Simulation summary

Calculations on CaIr2B2 (space group Fddd) (on the lattice of SrIr2B2) with HSE12s yield a computed bandgap energy of 0.00 eV.

Calculations on NbRh2Zn (space group Fm-3m, no. 225) with HSEsol+SOC yield a computed bandgap energy of 0.00 eV.

Calculations on Al2As3Ga (space group P3m1, no. 156) (in the InAl2As3 lattice) with rSCAN yield a computed bandgap energy of 1.10 eV.

With HSE06, we obtain for KBa2BiO5 (space group Immm) (-1% biaxial strain in the (010) plane) a computed bandgap energy of 3.03 eV.

Calculations on InMgRhZr (space group F-43m, no. 216) with HSE06 yield a computed bandgap energy of 0.00 eV.

With LDA, we obtain for In4NAs3 (space group P3m1) (on the lattice of In4NP3) a computed bandgap energy of 0.00 eV.

With mTASK, we obtain for CaO2PbS (space group P4mm, no. 99) (in the CaSnO2S lattice) a computed bandgap energy of 0.88 eV.

With PBEsol+D3, we obtain for Mg3ZnSe4 (space group P-43m) a computed bandgap energy of 1.92 eV.

With r2SCANh, we obtain for Ba3SSe2 (space group C2/c, no. 15) a computed bandgap energy of 2.89 eV.

With r²SCAN, we obtain for Au4GePd4 (space group I4/mmm, no. 139) a computed bandgap energy of 0.00 eV.

With SCAN, we obtain for AsGa2N (space group P3m1, no. 156) (+1% biaxial strain in (0001), no Poisson relaxation) a computed bandgap energy of 0.00 eV.

With HSE06, we obtain for Ge2LaO7Sc (space group C2, no. 5) a computed bandgap energy of 5.83 eV.

With PBEsol+DMFT, we obtain for half-Heusler TiCoAs (space group F-43m) a computed bandgap energy of 1.14 eV.

Calculations on TiGeSi2O8 (space group Immm) (+1.6% biaxial strain in the (001) plane, other dimensions held) with HSE06 yield a computed bandgap energy of 3.46 eV.

With HSE06, we obtain for GaPdRh2 (space group I4/mmm, no. 139) a computed bandgap energy of 0.00 eV.

With GGA-PBEsol, we obtain for ordered AlP0.5As0.25Sb0.25 (space group Amm2, no. 38) (+1.5% equibiaxial strain in (001)) a computed bandgap energy of 0.53 eV.